thermal atomic layer deposition of ruthenium on Ru(10-15) with Ru(C6H6)(CHD) as precursor and H2 as co-reactant, doses: 10 Pa for 2 s then 100 Pa for 10 s, with 5 s purges, chd: 1,3-cyclohexadiene by a mean-field microkinetic model on RPBE//rev-vdW-DF2 (worse than guessing on published processes) (remark: this model missed its lab check; every site acts as a step edge in the model; the precursor already loosens a ligand as it lands; the model has no sink for the precursor's carbon, so any that stays limits growth; no sign that the precursor is stable) -> high-temperature end of the ALD window for a scan from 50 to 400 °C 275 °C
thermal ALD growth of Rh on the Rh(211) surface by alternating pulses of (η5-C5H5)Rh(C2H4)2 and H2, doses: 10 Pa for 2 s then 100 Pa for 10 s, with 5 s purges by a mean-field microkinetic model on rev-vdW-DF2 (worse than guessing on published processes) (remark: this model missed its lab check; every site acts as a step edge in the model; the precursor already loosens a ligand as it lands; the model has no sink for the precursor's carbon, so any that stays limits growth; no sign that the precursor is stable; rests on which adsorbates are assumed to crowd each other; the precursor may go on decomposing, so the real window may end far lower; the film may be impure) -> high-temperature end of the ALD window for a scan from 50 to 400 °C 400 °C